[r2SCAN] hexagonal barium monoferrite (space group P6_322): heat of formation = -2.15 eV/atom
[r2SCAN] Ra2FeO4 (space group C2/m): heat of formation = -2.31 eV/atom
[PBE0] KMg(CO3)(HCO3)·H2O (space group P1): heat of formation = -1.62 eV/atom
[r2SCAN+rVV10] Tl2MgO2 (space group P-3m1): heat of formation = -1.52 eV/atom
[PBE] tetragonal Eu3W2N7 (space group I4/mmm): heat of formation = -0.76 eV/atom
[r2SCAN] tetragonal Mn2NbO6 (space group P4_2/mnm): heat of formation = -2.36 eV/atom
[r2SCAN] tetragonal SrZn2Ge2 (space group I4/mmm): heat of formation = -0.42 eV/atom
[PBE] orthorhombic SrCaRh (space group Pnma): heat of formation = -0.26 eV/atom